First-principles data

According to PBE0-D3(BJ)//ωB97X-D3(BJ), the formation of the ScH(OH)⁺/H⁻ ion pair in electron collisions with free ScH$_{2}$(OH) molecules (remark: not checked against measurements) has a 0 K thermochemical threshold energy of 8.63 eV.
According to PBE0-D3(BJ)//ωB97X-D3(BJ), the gas-phase ion-pair formation e⁻ + OsO2Cl → OsOCl⁺ + O⁻ + e⁻ (remark: not checked against measurements; a ground state's spin is unsure) has a 0 K thermochemical threshold energy of 13.81 eV.
According to PBE0-D3(BJ)//ωB97X-D3(BJ), the dissociative (e,2e) reaction of gas-phase NCl$_{2}$Br leading to neutral NCl$_{2}$ and the Br⁺ ion (remark: not checked against measurements) has a 0 K thermochemical threshold energy of 12.68 eV.
At the PBE0-D3(BJ)//ωB97X-D3(BJ) level, electron-impact ion-pair formation of Pd⁺ and H⁻ from gas-phase PdH (remark: not checked against measurements; includes a large, rough spin-orbit shift) shows a 0 K thermochemical threshold energy of 10.00 eV.